We ran DFT (PBEsol) on the yttrium zinc germanide YZnGe (P6₃/mmc) and found that its N(E) within ~0.4 eV of EF is 0.255 states/eV per atom.
We ran BEEF-vdW on the alpha′-Ag₃In (111) surface (slab thickness = 9.6 Å) (remark: doubtful: the k-mesh, or the interpolation on it, may be too coarse) and found that its N(E) within ~0.2 eV of EF is 0.423 states/eV per atom.
When Sn₂Ge₂Si₉C (Cm) is calculated with DFT (PBEsol), the volume is 20.1 Å³/atom.
We ran PBEsol+D3 on Ba₂N₆BrCl (Pm) (remark: doubtful: it includes the strain energy of another functional's geometry) and found that its formation enthalpy is -1.15 eV atom⁻¹.
We ran HSE06 hybrid DFT on the niobium nitride Nb₄N₅ (I4/m) and found that its N(E) within ~0.4 eV of EF is 0.161 states/eV per atom.
We ran HSE12s on the scandium iron silicide ScFeSi (P4/nmm) and found that its calculated energy band gap is 0.00 eV.
We ran HSE06 hybrid DFT on a neutral tin vacancy defect (next to 3 Si and 1 Sn) in SiSn (P2/m) (supercell size: 24 atoms, chemical potential limit: Sn-rich) (remark: doubtful: it includes the strain energy of another functional's geometry) and found that its formation energy is 1.35 eV.
When the BaSiSe₃ (001) surface (C2/m) (slab thickness = 16.0 Å) is calculated with r²SCAN+SOC (remark: doubtful: it includes the strain energy of another functional's geometry), the surface energy σ is 0.16 J m⁻².
When V₁₄PdIr intermetallic (Pm3̄m) is calculated with optB88-vdW (remark: doubtful: it includes the strain energy of another functional's geometry), the formation enthalpy is -0.17 eV atom⁻¹.
We ran DFT (PBEsol) on a neutral Ge vacancy in YbMn2Ge2 (I4/mmm) (25-atom cell) and found that its total spin moment ms of the cell is 22.11 μ_B and its maximum site-projected spin moment is 2.441 μ_B.
We ran SOGGA on the (100) surface of K2MgSnTe4 (I-42m) (12.8 Å film) and found that its ionization potential (IP) is 5.35 eV.
We ran r2SCAN meta-GGA on the (101̄0) surface plane of CoAgAl₂ intermetallic (P3̄m1) (slab thickness = 9.8 Å) and found that its magnetic moment per atom is 0.30 Bohr magnetons per atom.
When La₄GeP₂ (Cmcm) is calculated with r²SCAN+SOC, the N(E) within ~0.4 eV of EF is 0.653 states/eV per atom.
We ran rVV10 on the neutral hydrogen interstitial in Mo₂V₂Se₇Te (Cm) (supercell size: 24 atoms) and found that its N(E) within ~0.4 eV of EF is 0.237 states/eV per atom, its near-EF spin polarization is -13.79 %, its total spin moment ms of the cell is 2.723 μ_B and its maximum site-projected spin moment is 0.853 μ_B.
We ran DFT (PBEsol) on CoNi₄Cu₃ intermetallic (P3m1) and found that its N(E) within ~0.4 eV of EF is 1.125 states/eV per atom, its near-EF spin polarization is -55.66 % and its maximum site-projected spin moment is 1.661 μ_B.
We ran r2SCAN meta-GGA on neutral antimony on the phosphorus site in GaB₄P₄Sb (I4̄) (relative to the pure elements, supercell of 30 atoms) and found that its formation energy is 2.03 eV.
We ran HSEsol on the (110) surface plane of thallium indium fluoride TlInF₃ (C2/m) (slab thickness = 12.5 Å) and found that its CBM depth below vacuum is 3.06 eV.
When Ni3Ti-type TiPt₃ is calculated with r2SCAN meta-GGA, the lattice parameter along the a axis is 5.550 Å and the c-axis length is 9.042 Å. As measured, it has a = 5.52, c = 9.029 Å (D0_24, Ni3Ti type).
We ran r²SCAN+rVV10 on sodium incorporated on the silicon sublattice in zinc-blende SiGe (1-in-27 replacement) (remark: doubtful) and found that its total spin moment ms of the cell is 1 μ_B.
When tin incorporated on the thallium sublattice (8-fold site) in palladium thallium sulfide Pd₃Tl₂S₂ (R3̄m) (1-in-8 replacement) is calculated with HSE12, the N(E) within ~0.4 eV of EF is 0.340 states/eV per atom.
We ran r2SCAN meta-GGA on a neutral selenium vacancy defect (site 2 of 4) in rubidium chromium tin selenide RbCrSnSe₄ (Pm) (supercell size: 28 atoms) and found that its average nearest-neighbor outward relaxation at the defect site is 0.085 Å and its greatest distance moved by any host atom is 1.819 Å.
When Ti9In3O2 (P-3m1) is calculated with HSE06 hybrid DFT, the N(E) within ~0.4 eV of EF is 0.610 states/eV per atom.
When MgCdZnHgS4 (I-4) is calculated with WC (remark: doubtful: it includes the strain energy of another functional's geometry), the mixing energy relative to MgCdHg₂S₄ and MgCdZn₂S₄ in the I4̄2m structure is -12.04 meV/atom.
We ran rev-vdW-DF2 on a neutral molybdenum vacancy defect (next to 6 Mo and 2 Ti) in TiMo₈ intermetallic (I4/mmm) (supercell size: 27 atoms, chemical potential limit: Ti-rich) (remark: doubtful: it includes the strain energy of another functional's geometry) and found that its formation energy is 3.48 eV.